Simulation summary

SiH$_{3}$I(ads) → SiH$_{3}$(ads) + I(ads) on Si-terminated C54-phase TiSi$_{2}$(111) by RPBE//rev-vdW-DF2 (remark: a pose with a barely broken bond is lower; it probably has a faster way to split; the reactant is unbound in this method, so this means little) -> activation energy from the adsorbed reactant 0.42 eV
Ru(0001) (clean surface), inhibitor layer of (dimethylamino)dimethyl(3,3,3-trifluoropropyl)silane (bound by SiMe2(C2H4CF3)(NMe2) → SiC7H15NF3* + ½ H2), grafting density 0.6 molecules/nm², 1.57 nm² simulation cell by r2SCAN+rVV10 -> mean C-Ru bond length to the surface 2.31 angstrom, mean N-Ru bond length to the surface 2.30 angstrom, mean charge of a molecule's largest adsorbed fragment from Bader analysis -0.34 e, change in the cell's dipole moment from the uninhibited surface (positive if its positive end points outward) 0.71 e Å
gaseous YH2⁺, cation of: yttrium dihydride by ωB97M-V//ωB97X-D3(BJ) -> ground-state multiplicity 1
Al in Fm$\bar{3}$m, loosely packed step along the [11$\bar{2}$] direction on the (111) facet, non-reconstructed (243) vicinal slab, 1 ML step height, 8.5 Å terrace width by LDA on rescaled PBEsol geometries (remark: the same calculation in r2SCAN+rVV10 missed its lab check) -> step formation energy E$_{step}$ per unit cell along the step 479 meV, step energy per unit length 98.1 meV/Å
Sb substituting for Si at the (114)[1-10] symmetric tilt grain boundary in C11b MoSi2, substituting for Si 3.0 Å from the boundary plane, one solute atom per 0.81 nm² by DFT-r2SCAN (remark: not checked against measurements) -> segregation energy E$_{seg}$ (zero: solute substituting in bulk MoSi$_{2}$, negative: bound) -0.24 eV
the reaction Mo(CH3C(CH2)(CH3)N)((CH3)3CN)(N(CH3)2)2* → Mo((CH3)3CN)(N(CH3)2)2* + CH3C(CH2)(CH3)N* on Si-terminated Mo3Si(110) by harmonic transition-state theory on RPBE//rev-vdW-DF2 -> log10(k$_{f}$/s⁻¹) at 200 °C -0.7, log10(k$_{f}$/s⁻¹) at 300 °C 1.7, log10(k$_{f}$/s⁻¹) at 400 °C 3.5, log10(k$_{rev}$/s⁻¹) at 300 °C, per site at unit coverages -7.3
dissociative electron attachment to gas-phase GeH$_{3}$(SiH$_{3}$) forming SiH$_{3}$⁻ and GeH$_{3}$ by ωB97M-V//ωB97X-D3(BJ) (remark: not checked against measurements) -> reaction threshold energy from thermochemistry at 0 K 1.66 eV
the reaction O2* → 2 O* on Ir(111) precovered with 2.9 PF3 per nm², 1.03 nm² cell by rev-vdW-DF2 (remark: this method missed its lab check on clean surfaces' barriers; any barrier to entering the layer is left out) -> transition-state energy referenced to the vapor-phase reactant -1.41 eV